Calculated properties

amorphous SiO2 with 1.4 free OH per nm², etch step (*O)3SiF + HF(g) + NH3(g) → (*O)2SiF2 + *OH + NH3(g) (HF breaking the Si-O back bond, with NH3 as the proton's relay), at the Si that starts bonded to F at 1.58, O at 1.62, O at 1.64 and O at 1.66 Å, whose 1.66 Å bond breaks, 1.45 nm² cell by HSE06-D3(BJ)//r2SCAN+rVV10 (remark: one patch of a glass that a learned potential made; one site of one small amorphous model; the surface is metastable, as it has a lower form) -> computed electronic gap of the starting thin slab model, counting surface states 6.88 eV, highest occupied level of the slab relative to the vacuum level before reaction -8.99 eV, pre-reaction lowest unoccupied energy level of the slab with respect to vacuum -2.11 eV
(NH2 + H)/Si(100)-(2×1) at one pair per dimer with all NH2 along the same edge of the row, reaction N-H* + SiH2(NEt2)2 → N-SiH2(NEt2)* + HNEt2 (first ligand exchange), 1.18 nm² cell by r2SCAN+rVV10 (remark: crowded by its periodic images; its k-points omit Γ, so the gap may be too wide) -> computed E_gap (thin slab, incl. surface states, TS) 1.36 eV
β-Si3N4(0001) slab with 6.0 NH2 and 6.0 NH surface sites per nm², reaction N-Ta(NH2)(NMe2)3* + NH3 → N-Ta(NH2)2(NMe2)2* + HNMe2 (co-reactant's ligand exchange; following N-H* + Ta(NMe2)5 → N-Ta(NMe2)4* + HNMe2 and then N-Ta(NMe2)4* + NH3 → N-Ta(NH2)(NMe2)3* + HNMe2; the grafted Ta is bonded to one NH of the surface), 1.50 nm² cell by r2SCAN+rVV10 -> computed E_gap (thin slab, incl. surface states, before reaction) 3.33 eV, computed E_gap (thin slab, incl. surface states, TS) 3.37 eV, computed final-state band gap Eg of the thin slab (with surface states, without any gas-phase product) 3.45 eV